DFT results

With GGA-PBEsol, we obtain for the band of the antisymmetric N-C stretch of CH3 bonded to N (the highest in wavenumber of 3 such; one mode per cell) at the reacting site after the step Hf-O-H* + SiH(NMe2)3 → Hf-O-SiH(NMe2)2* + HNMe2 (earlier: HfCl4 binds at O-H and loses Cl as HCl, then H2O replaces the grafted group's Cl with OH, releasing HCl (three times)) on α-cristobalite SiO2(101) surface with 4.9 single silanol groups per nm² (1.6 nm² cell) (remark: not checked against measurements; the product may have lower forms; rough, from few k-points) an infrared intensity (per cell, summed over both in-plane directions) of 11 km/mol.